crystal & system & theory & remark & force pulling the departing fragment back at t = 253.3 fs [eV/Å] & force pulling the departing fragment back at t = 313.3 fs [eV/Å] & force pulling the departing fragment back at t = 368.52 fs [eV/Å] & force pulling the departing fragment back at t = 424.74 fs [eV/Å] & force pulling the departing fragment back at t = 499.67 fs [eV/Å] & force pulling the departing fragment back at t = 595.02 fs [eV/Å] \\
\hline
hydroxylated monoclinic HfO2(001), with 7.6 bridging OH per nm², then modified (OH replaced by Br: 3.8 per nm²) & recoil ejection of HfBr from the surface, kick along the outward normal to the group HfBr as a whole with ligands that it shared with its neighbours, which has 5 Hf-O and 1 Br-Hf bonds to the surface and whose Hf lies 2.60 Å below the highest atom, 1.06 nm² cell at 0 K, one trajectory after a recoil of 11.91 eV, the departing fragment being the kicked atoms with any ligands that hung on them, less any that have broken away & r²SCAN molecular dynamics & may be off, as the trajectory didn't conserve energy well & -0.44 & 0.54 & -1.77 & 2.08 & 1.87 & -1.85 \\